Calculated properties

tetragonal ordered BeCd0.5Hg0.5Se2 in I-4 was studied in GLLB-SC, where its theoretical Eg (direct) equals 2.335 eV.